Computed values

AlIr2O6 in P321, (10-10) surface / DFT (r2SCAN) / adsorption energy of intact H2 (r²SCAN): -0.57 eV
tetragonal YAgTe2(001) in P-42_1m / DFT (r2SCAN) / adsorption energy of intact H2 (r²SCAN): -0.13 eV
La4Sb3Te in I4/mmm, (100) surface / DFT (r2SCAN) / adsorption energy of intact H2 (r²SCAN): -0.13 eV
orthorhombic BaMgTe2(001) in Pnma / DFT (r2SCAN) / adsorption energy of intact H2 (r²SCAN): -0.11 eV